DFT results

rev-vdW-DF2//r2SCAN+rVV10 predicts that the reaction H2O(g) → O(surface) + H2(g) on C54-type TiSi2(001), clean and reconstructed, after O adsorption at 0.6 nm⁻² (1.57 nm² supercell) (remark: not checked against measurements; a rebuilt layer, which a real surface needn't reach) has a mean reaction energy (from zero up to this coverage) of -1.96 eV.

DD-PBE0 on HSE06 geometries predicts that Zn on Si's site in 3C-SiC (F-43m) (3C polytype, charge 0, spin 1, about C3v symmetry, nucleus: C with 4 Si at 1.88 to 1.89 Å, 2.95 Å from the atom with the most spin, mean of 3 alike) has an isotropic ¹³C hyperfine coupling a of 2.86 MHz, an axial ¹³C hyperfine coupling b (A∥ = a + 2b) of 1.80 MHz and a net spin on the atom (in its Voronoi cell) of 0.031 electrons.

DD-RSH-CAM gives Rh substituting for Hf (Rh_Hf) in ordered Hf0.5Zr0.5O2 (Cmmm, No. 65) (remark: less sure for a partly filled d or f shell; an unsure finite-size correction) a transition level above valence band (-3/-5) of 6.10 eV and a transition level below conduction band (-3/-5) of 0.42 eV.

RPBE-D3//r2SCAN+rVV10 gives CF2 on clean Si(111)-(2×2) with adatoms and rest atoms (not dissociated, surface concentration 0.65E14 cm-2) (remark: the same calculation in r2SCAN+rVV10 missed its lab check; the gap nearly closes, so it's sensitive to the cell and method; at best metastable, as a reacted form is lower in r2SCAN+rVV10) an adsorption energy (negative if bound) of -1.48 eV.

LAK with a full core hole on r2SCAN geometries gives an O atom (neighbours Ga at 1.83 Å (which has 4 O), Ga at 1.88 Å (4 O), Ga at 2.11 Å (5 O)) in amorphous gallium-zinc oxide (1:1 Ga:Zn) (undefected host, quenched structure no. 7, broadening width 1 eV, energies corrected to reproduce the experimental peak in ZnO) (remark: not checked against measurements; a learned potential made the glass) a peak cross-section of the O K-edge absorption (1st of 3 peaks) of 1.16 Mb, a peak cross-section of the O K-edge absorption (2nd of 3 peaks) of 0.99 Mb and a peak cross-section of the O K-edge absorption (3rd of 3 peaks) of 0.56 Mb.

HSE06//r2SCAN+rVV10 predicts that H-terminated Ge(110) (one H per top Ge atom) with 4.4 HF per nm² adsorbed (1.36 nm² supercell) (remark: a rebuilt layer, which a real surface needn't reach; r2SCAN+rVV10 missed its lab check on level shifts) has a highest occupied level of the slab's upper half (relative to vacuum) of -5.21 eV and a lowest unoccupied level of the slab's upper half (relative to vacuum) of -3.62 eV.

r²SCAN predicts that interstitial C in NiSi (Pnma) (another low site, C next to 4 Si and 2 Ni, host Ni displaced off the lattice sites, 0.78 Å from the nearest ideal Ni site) (remark: not checked against measurements) has a relative energy (above r2SCAN's most stable site, which has C next to 3 Si and 3 Ni; without zero-point energy) of 0.12 eV.

r2SCAN molecular dynamics predicts that the recoil ejection of Al from the surface of initially adsorbate-free Al(111) slab with O added at an areal density of 10.9 nm⁻² (outward normal recoil of Al (9 Al-Al, 3 Al-O surface bonds, depth 0.68 Å below the top atom), cell area 0.83 nm², 0 K) (remark: this method missed its lab check on differences between elements' cohesive energies) has a threshold recoil energy of 9.03 eV and a ratio of the threshold recoil energy to the frozen-atom removal energy of 1.12.

r2SCAN+rVV10 predicts that the band of the C-H stretch of CH bonded to two C and Ru (5 modes per cell) at the reacting site after the step RuCp2 → Ru(C5H5)* + C5H5* on pristine Cu(111) slab (0.9 nm² surface cell) (remark: the product may have lower forms) has a mean length of the stretching bonds of 1.081 Å and a Cartesian force constant between the bond's two atoms (along the bond) of 33.9 eV/Å².

HISS gives the (V_O + Cl) complex near the SiO2/Si0.75Ge0.25(001) interface with Si0.75Ge0.25 coherently strained to Si (at a depth of 0.3 Å in the Si0.75Ge0.25 from interface 1) (remark: one site in one model; not checked against measurements) a binding energy (positive if bound) relative to a free Cl atom (charge 0 before and after) of 2.23 eV, a binding energy (positive if bound) relative to a free Cl atom (Fermi level at the VBM of Si0.75Ge0.25) of 3.36 eV, a binding energy (positive if bound) relative to a free Cl atom (Fermi level at mid-gap of Si0.75Ge0.25) of 2.77 eV and a binding energy (positive if bound) relative to a free Cl atom (Fermi level at the CBM of Si0.75Ge0.25) of 2.26 eV.

ωB97M-V/SMD//B3LYP-D4 gives the third transition state in the aqueous cleavage of the Si-Sb bond of Si(OH)3-SbH2 (a cluster model of antimony-doped silicon) by F⁻ (3 further explicit waters, etchant at 1 mol/L, associative path; at this point: H transfer) an intrinsic atomic orbital charge on the central Si of 1.94 e and an intrinsic atomic orbital charge on the leaving Sb of -0.15 e.

LAK on r2SCAN geometries predicts that an O atom (bonded to 3 In; to 4 In without the defect; 2.04 Å from the defect) at interstitial H (charge -1; as a hydroxyl; nearest metals In at 2.5 Å, In at 2.6 Å, In at 2.6 Å, In at 2.7 Å and In at 3.0 Å) in In2O3 in the amorphous phase (remark: such values missed their lab check; a learned potential made the glass; it may ionize in a larger cell; metals trap two of the electrons, and in HSE06 such forms are almost never as stable as charge +1; includes a lasting rearrangement of the glass; the sign means little, as η is near 1) has a quadrupole coupling C_Q of ¹⁷O of -3.90 MHz.

r²SCAN gives a regular Si atom (as a self-trapping site) near the interface of HfO2/SiO2 on Si0.75Ge0.25(001) strained to Si (2.4 Å into the amorphous SiO2 from interface 4, the lower (001) face of Si0.75Ge0.25 against SiO2, at a site bonded to 4 O) (remark: one site in one model; shallow levels aren't counted) a stable charge across the gap of Si0.75Ge0.25 of 0.00 e.

rev-vdW-DF2 gives the band of the Mo-O stretch of O bonded to La and Mo (one mode per cell) at the reacting site after the step O-H* + MoO2Cl2 → O-MoO2Cl* + HCl on hydroxylated hexagonal La2O3(0001), with 10.0 OH per nm² (1.2 nm² cell) (remark: not checked against measurements; one of several forms of this termination; the product may have lower forms) an infrared intensity (per cell, field normal to the surface) of 37 km/mol.

ωB97M-V//ωB97X-D3(BJ) predicts that the gas-phase ligand exchange Rh(C2H4)2(acac) + AlCl3 → Rh(C2H4)2Cl + Al(acac)Cl2 (acac: acetylacetonate) (remark: not checked against measurements) has a transition-state enthalpy at 298 K (relative to the separated reactants, singlet path, step 2 of 2) of -140.6 kJ/mol.

harmonic transition-state theory on RPBE//rev-vdW-DF2 gives the reaction Ir(MeCp)(chd)* → Ir(cyclo[C(CH2)CHCHCHCH])(chd)* + H* on Ir(211) precovered with 7.7 O per nm² (1.82 nm² cell, chd: 1,3-cyclohexadiene) (remark: may be too fast, as any rise to the separated fragments isn't counted) a log10 of the reaction probability per collision from the gas (300 °C, if the layer doesn't block it) of -29.9.